Computed values

CeFeCl6 in C2/m by r²SCAN+U+rVV10 shifted to the HSE06 gap -> 589 nm refractive index for polarization 53° off the c-axis 0.05, b-axis refractive index at 589 nm 2.20, n(589 nm) at 35° from the a axis 2.27
PuYO<sub>2</sub>Te in I4mm, #107 by r²SCAN shifted to the HSE06 gap -> RI at 589 nm (polarization ⊥ c) 2.90, refractive index n<sub>c</sub> at 589 nm 2.52
Tl2GaPaCl8 in P2/m by r²SCAN+rVV10 shifted to the HSE06 gap -> n(589 nm) at 34° from the a axis 1.93, b-axis refractive index at 589 nm 2.17, 589 nm refractive index for polarization 33° off the c-axis 2.20
KC<sub>2</sub>O<sub>2</sub>N<sub>5</sub> in P-1, #2 by r²SCAN shifted to the HSE06 gap -> n(589 nm) at 31° from the a axis 1.56, 589 nm refractive index for polarization 40° off the c-axis 1.96, refractive index at 589 nm for light polarized at 52° to b 2.01
Cs3NaU3S8 in R-3m by r²SCAN+rVV10 shifted to the HSE06 gap -> RI at 589 nm (polarization ⊥ c) 2.84, refractive index n<sub>c</sub> at 589 nm 2.06
Tl2PuF6 in P42/mnm by r²SCAN shifted to the HSE06 gap -> RI at 589 nm (polarization ⊥ c) 1.62, refractive index n<sub>c</sub> at 589 nm 1.65
OsCd<sub>2</sub>K<sub>3</sub>O<sub>6</sub> in C2/m, #12 by r²SCAN shifted to the HSE06 gap -> refractive index n for 589 nm light polarised normal to (001) 2.00, refractive index along the a axis at 589 nm 2.33, b-axis refractive index at 589 nm 2.55
CdZnO2 in Cmc21 by r²SCAN shifted to the HSE06 gap -> refractive index along the a axis at 589 nm 2.23, b-axis refractive index at 589 nm 2.23, refractive index n<sub>c</sub> at 589 nm 2.38
Al<sub>4</sub>Si<sub>2</sub>O<sub>9</sub>HF<sub>3</sub> in Pc, #7 by r²SCAN shifted to the HSE06 gap -> n(589 nm) at 19° from the a axis 1.60, b-axis refractive index at 589 nm 1.60, 589 nm refractive index for polarization 48° off the c-axis 1.61
C<sub>10</sub>H<sub>22</sub>Cl<sub>2</sub>CuN<sub>2</sub>O<sub>8</sub>S<sub>2</sub> in P-1, #2 by r²SCAN+rVV10 shifted to the HSE06 gap -> refractive index at 589 nm for light polarized at 24° to b 1.66, n(589 nm) at 45° from the a axis 1.74, 589 nm refractive index for polarization 26° off the c-axis 1.76
CrYGeO<sub>5</sub> in Pbam, #55 by r²SCAN+U shifted to the HSE06 gap -> refractive index along the a axis at 589 nm 1.97, b-axis refractive index at 589 nm 2.04, refractive index n<sub>c</sub> at 589 nm 2.03
ScBi<sub>2</sub>O<sub>4</sub>I in P4/mmm, #123 by r²SCAN shifted to the HSE06 gap -> RI at 589 nm (polarization ⊥ c) 2.62, refractive index n<sub>c</sub> at 589 nm 2.60
KSrTiF6 in Imma by r²SCAN+U shifted to the HSE06 gap -> refractive index along the a axis at 589 nm 1.43, b-axis refractive index at 589 nm 1.47, refractive index n<sub>c</sub> at 589 nm 1.47
TaAuF<sub>6</sub> in R-3, #148 by r²SCAN shifted to the HSE06 gap with spin–orbit coupling -> RI at 589 nm (polarization ⊥ c) 1.62, refractive index n<sub>c</sub> at 589 nm 1.68
C4H8N10O6 in P-1 by r²SCAN+rVV10 shifted to the HSE06 gap -> refractive index at 589 nm for light polarized at 27° to b 1.66, n(589 nm) at 32° from the a axis 1.97, 589 nm refractive index for polarization 20° off the c-axis 2.06
WTl<sub>4</sub>O<sub>5</sub> in I4/m, #87 by r²SCAN shifted to the HSE06 gap -> RI at 589 nm (polarization ⊥ c) 2.88, refractive index n<sub>c</sub> at 589 nm 2.90
SnZnSr<sub>2</sub>Se<sub>5</sub> in Cmc2<sub>1</sub>, #36 by r²SCAN+rVV10 shifted to the HSE06 gap -> refractive index along the a axis at 589 nm 3.18, b-axis refractive index at 589 nm 2.98, refractive index n<sub>c</sub> at 589 nm 2.97
DyPm<sub>2</sub>K<sub>3</sub>Te<sub>6</sub> in C2/m, #12 by r²SCAN+rVV10 shifted to the HSE06 gap -> refractive index n for 589 nm light polarised normal to (001) 2.60, b-axis refractive index at 589 nm 2.94, refractive index along the a axis at 589 nm 2.94
Na3Y2ScO6 in C2/m by r²SCAN shifted to the HSE06 gap -> refractive index n for 589 nm light polarised normal to (001) 1.77, refractive index along the a axis at 589 nm 1.87, b-axis refractive index at 589 nm 1.87
MgDyKBr6 in P-31c by r²SCAN+rVV10 shifted to the HSE06 gap -> RI at 589 nm (polarization ⊥ c) 1.81, refractive index n<sub>c</sub> at 589 nm 1.78
LaLiRbBr<sub>5</sub> in C2/c, #15 by r²SCAN+rVV10 shifted to the HSE06 gap -> refractive index n<sub>c</sub> at 589 nm 1.73, n(589 nm) for E ⊥ bc 1.75, b-axis refractive index at 589 nm 1.76
CoK<sub>2</sub>Br<sub>2</sub>F<sub>2</sub> in C2/m, #12 by r²SCAN+U shifted to the HSE06 gap -> n(589 nm) at 18° from the a axis 1.62, 589 nm refractive index for polarization 13° off the c-axis 1.69, b-axis refractive index at 589 nm 1.71
CeCaNa2Te4 in P2/m by r²SCAN+rVV10 shifted to the HSE06 gap -> 589 nm refractive index for polarization 30° off the c-axis 3.28, b-axis refractive index at 589 nm 3.80, n(589 nm) at 11° from the a axis 3.88
lanthanum zirconate (La<sub>2</sub>Zr<sub>2</sub>O<sub>7</sub>) in Cmc2<sub>1</sub>, #36 by r²SCAN shifted to the HSE06 gap -> refractive index along the a axis at 589 nm 2.08, b-axis refractive index at 589 nm 2.06, refractive index n<sub>c</sub> at 589 nm 2.05